DFT results

At the PBEsol level, Na and Ga co-doped wurtzite ZnO (4.17% and 4.17% of cation sites, respectively) (fully relaxed, one Zn44Na2Ga2O48 SQS, lowest unconstrained polarization switching pathway found for 48 f.u.) (remark: not checked against measurements) shows a polarization reversal barrier of 52.6 meV per formula unit.
At the r2SCAN level, wurtzite AlN with Sr on 12.5% of the cation sites and Zr on 12.5% of the cation sites (stress-free, one quasi-random Al36Sr6Zr6N48 cell, uniform polarization reversal through the layered hexagonal structure) (remark: not checked against measurements) shows a polarization reversal barrier of 219.4 meV per formula unit, an energy of the polarization-reversed state with respect to the starting state, for a fixed dopant arrangement of -14.1 meV per formula unit and a ½ΔP on switching, c-axis component of 117.7 μC cm⁻².
At the LDA level, polar Pca2₁ HfO2 with cation-site fractions of 3.12% La and 3.12% P (fully relaxed, one Hf30LaPO64 SQS, lowest unconstrained polarization switching pathway found for 32 f.u.) (remark: not checked against measurements) shows a polarization reversal barrier of 19.6 meV per formula unit.
According to HSE06 on r²SCAN+rVV10 geometries, Hf0.5Zr0.5O2:Er (Pca2₁, 6.25% cation-site substitution, 1.56% of O sites vacant for charge balance) ((111) layer under equibiaxial strain of -2%, one Hf15Zr15Er2O63 special quasi-random cell, domain-wall-free polarization reversal through the tetragonal phase) (remark: not checked against measurements) has a polarization reversal barrier of 38.4 meV per formula unit.
According to r²SCAN+rVV10, polar orthorhombic (Pca21) Hf0.5Zr0.5O2 with Ti on 12.5% of the cation sites ((001) film at -2% biaxial strain, one quasi-random Hf14Zr14Ti4O64 cell, uniform polarization reversal with the polar and spacer layers swapping roles) (remark: not checked against measurements) has a polarization reversal barrier of 71.2 meV per formula unit, an energy of the polarization-reversed state with respect to the starting state, for a fixed dopant arrangement of 0.5 meV per formula unit and a ½ΔP on switching, c-axis component of 62.7 μC cm⁻².
At the HSE06 on r²SCAN+rVV10 geometries level, Be and Ti co-doped wurtzite AlN (8.33% and 8.33% of cation sites, respectively) (zero external stress, single Al40Be4Ti4N48 SQS cell, concerted ferroelectric switching via layered hexagonal geometry) (remark: not checked against measurements) shows a polarization reversal barrier of 158.3 meV per formula unit.
According to PBEsol, polar orthorhombic (Pca21) ZrO2 ((011) film at -2% biaxial strain, uniform polarization reversal through the tetragonal structure) (remark: not checked against measurements) has a polarization reversal barrier of 35.0 meV per formula unit and a ½ΔP on switching, c-axis component of 58.4 μC cm⁻².
At the r²SCAN+rVV10 level, wurtzite GaN with Ca on 16.7% of the cation sites and Si on 16.7% of the cation sites ((0001) film at +2% biaxial strain, one quasi-random Ga32Ca8Si8N48 cell, lowest unconstrained path found for polarization reversal in 48 formula units) (remark: not checked against measurements) shows a polarization reversal barrier of 78.8 meV per formula unit.
According to r2SCAN, polar Pca2₁ ZrO2 with cation-site V and anion-site N fractions of 3.12% and 1.56% respectively (0 GPa, one Zr31VO63N quasirandom supercell, spatially uniform +P to −P switching, tetragonal pathway) (remark: not checked against measurements) has a polarization reversal barrier of 37.6 meV per formula unit, an energy of the polarization-reversed state with respect to the starting state, for a fixed dopant arrangement of 3.7 meV per formula unit and a ½ΔP on switching, c-axis component of 48.6 μC cm⁻².
According to PBEsol, wurtzite AlN with Zn on 8.33% of the cation sites and Zr on 8.33% of the cation sites ((0001) film at +3% biaxial strain, one quasi-random Al40Zn4Zr4N48 cell, uniform polarization reversal through the layered hexagonal structure) (remark: not checked against measurements) has a polarization reversal barrier of 142.5 meV per formula unit, an energy of the polarization-reversed state with respect to the starting state, for a fixed dopant arrangement of -2.5 meV per formula unit and a ½ΔP on switching, c-axis component of 107.6 μC cm⁻².
At the LDA level, Mg and Hf co-doped wurtzite GaN (16.7% and 16.7% of cation sites, respectively) (biaxially strained (0%) (0001) film, single Ga32Mg8Hf8N48 SQS, coherent polarization reversal through the layered hexagonal phase) (remark: not checked against measurements) shows a polarization reversal barrier of 338.5 meV per formula unit, an energy of the polarization-reversed state with respect to the starting state, for a fixed dopant arrangement of -1.7 meV per formula unit and a ½ΔP on switching, c-axis component of 122.7 μC cm⁻².
According to LDA, wurtzite AlN with Y on 33.3% of the cation sites ((0001) film at -2% biaxial strain, one quasi-random Al32Y16N48 cell, uniform polarization reversal through the layered hexagonal structure) (remark: not checked against measurements) has a polarization reversal barrier of 423.9 meV per formula unit and an energy of the polarization-reversed state with respect to the starting state, for a fixed dopant arrangement of 2.3 meV per formula unit.
At the r²SCAN+rVV10 level, HfO2:Y (Pca2₁, 12.5% cation-site substitution, 3.12% of O sites vacant for charge balance) ((111) layer under equibiaxial strain of 0%, one Hf28Y4O62 special quasi-random cell, domain-wall-free polarization reversal through the tetragonal phase) (remark: not checked against measurements; the tetragonal structure is distorted) shows a polarization reversal barrier of 40.6 meV per formula unit, an energy of the polarization-reversed state with respect to the starting state, for a fixed dopant arrangement of 35.8 meV per formula unit, a ½ΔP on switching, c-axis component of 37.4 μC cm⁻² and a Ps along the film normal of 21.7 μC cm⁻².
At the r2SCAN level, beryllium-doped wurtzite ZnO (25% of cation sites) (biaxially strained (-1%) (0001) film, single Zn36Be12O48 SQS, coherent polarization reversal through the layered hexagonal phase) (remark: not checked against measurements) shows a polarization reversal barrier of 250.2 meV per formula unit, an energy of the polarization-reversed state with respect to the starting state, for a fixed dopant arrangement of -3.2 meV per formula unit and a ½ΔP on switching, c-axis component of 95.9 μC cm⁻².
At the PBEsol level, Sr and Ti co-doped wurtzite GaN (4.17% and 4.17% of cation sites, respectively) (zero external stress, single Ga44Sr2Ti2N48 SQS cell, concerted ferroelectric switching via layered hexagonal geometry) (remark: not checked against measurements) shows a polarization reversal barrier of 415.0 meV per formula unit, an energy of the polarization-reversed state with respect to the starting state, for a fixed dopant arrangement of 3.8 meV per formula unit and a ½ΔP on switching, c-axis component of 130.5 μC cm⁻².